formula; symmetry; system; functional; work function [eV]
Co6Si2B; P-62m, no. 189; (10-10)-oriented surface; DFT (r2SCAN); 4.78
AuTl8; I4/mmm, no. 139; (310)-oriented surface; DFT-PBEsol; 3.68
Nb8Fe; Fmmm; (133) surface; r2SCAN+rVV10; 4.58
Sc2GaAs; Cmcm, no. 63; (101)-oriented surface; DFT (r2SCAN); 4.00
MnIrCl6; C2, no. 5; (001)-oriented surface; DFT (r2SCAN); 6.63
Pd4Cu3Al2; P-3m1, no. 164; (01-13)-oriented surface; DFT (r2SCAN); 4.79
Ti4Ir3; P-1, no. 2; (1-11)-oriented surface; DFT (r2SCAN); 3.73
LaPd4Sb2; P42/mnm; (211) surface; DFT (r2SCAN); 4.21
La3CoZn; C2/m, no. 12; (100)-oriented surface, ISPIN = 1; DFT (r2SCAN); 2.64
ZrTi2Ni; Cmcm, no. 63; (110)-oriented surface, ISPIN = 1; DFT (r2SCAN); 3.62
ThCr2Si2-type SmNi2As2; -; (102)-oriented surface, ISPIN = 1; DFT (r2SCAN); 4.30
La5As4Br; I4/m; (100) surface; r2SCAN+rVV10; 2.88
CaNiSn3; Cmmm, no. 65; (131)-oriented surface, ISPIN = 1; DFT (r2SCAN); 3.98
Sc2InAl; Fm-3m, no. 225; (210)-oriented surface; DFT (r2SCAN); 3.67
Y4C2F; Imma; (011) surface; DFT (r2SCAN); 3.77
Zr5Sn3Si; P6_3/mcm, no. 193; (0001)-oriented surface; r2SCAN+rVV10; 3.53
Hf2NbAl; P4/mmm, no. 123; (103)-oriented surface; DFT (r2SCAN); 4.17
Nb5Ge3; I4/mcm; (112) surface; DFT (r2SCAN); 3.77
Fe5Ni2; I4/mmm; (110) surface; DFT (r2SCAN); 4.84
LaIrGe2; Cmcm, no. 63; (111)-oriented surface; DFT (r2SCAN); 4.04
Cs2Hf3Se6; C2/m, no. 12; (001)-oriented surface; r2SCAN+rVV10; 1.75
Ba2AgGa7; P-4m2, no. 115; (111)-oriented surface; DFT (r2SCAN); 3.42
Co3GaGe2; P6/mmm, no. 191; (20-21)-oriented surface; DFT (r2SCAN); 4.64
Fe5B2; Cmmm, no. 65; (101)-oriented surface; DFT (r2SCAN); 4.96
D023 MnPd3; I4/mmm; (112) surface; DFT (r2SCAN); 4.60
Ni3RhZn4; Pmmm; (111) surface, no spin; DFT (r2SCAN); 4.65
TlY5Te4; I4/m; (001) surface; DFT (r2SCAN); 3.15
AuSi; Cmcm, no. 63; (310)-oriented surface; DFT (r2SCAN); 4.63
V5AlC2; Immm, no. 71; (015)-oriented surface; DFT (r2SCAN); 3.75
PtTl2; I4/mcm, no. 140; (110)-oriented surface; DFT (r2SCAN); 3.78
AlTi2O5; C2/m, no. 12; (101)-oriented surface; DFT (r2SCAN); 3.51
Cu6Zn2Ge; P-1; (1-11) surface; DFT (r2SCAN); 4.76